NaLa₂Th₂Os (P3̄m1) / GGA-PBEsol / computed band gap: 0.00 eV
Nd₈V₇SiO₃₂ (I222) / HSE (remark: 4f levels left out) / computed band gap: 1.09 eV
BaAgScTe3 (Cmcm) / HSE / computed band gap: 1.05 eV
Mg2SiO4 (Fd-3m) / DD-r²SCANH / computed band gap: 9.20 eV; vs measured: Mg2SiO4 (forsterite, Pnma): band gap = 7.8 eV
Cd2TaF6 (P-1) / HSE / computed band gap: 0.58 eV
RhIrCu₂B₂ (Cc) / r²SCAN / computed band gap: 0.00 eV
WMoO₆ (P2₁/m) / HSE / computed band gap: 2.89 eV
NaSr₆O₆F (R3̄) / DD-RSH-CAM with spin-orbit coupling / computed band gap: 6.82 eV
Sr3LaAl2Ta2O12 (P-4m2) / r²SCAN / computed band gap: 0.00 eV
W₂ReAl₂ (Cmmm) / r²SCAN / computed band gap: 0.00 eV
K₂MoTeF₁₂ (P1) / G0W0 with spin-orbit coupling / computed band gap: 5.34 eV
BaCu₃Si (Pmma) / r²SCAN / computed band gap: 0.00 eV
Mg15OsBr6Cl26 (R-3m) / HSE / computed band gap: 3.76 eV
Cu₁₁O₁₂ (C2/m) / r²SCAN+U+rVV10 / computed band gap: 0.00 eV
MgIn2O4 (Imma) / HSE / computed band gap: 2.97 eV
Ca₃Ga₃Ge₂NbO₁₄ (P321) / HSE / computed band gap: 5.21 eV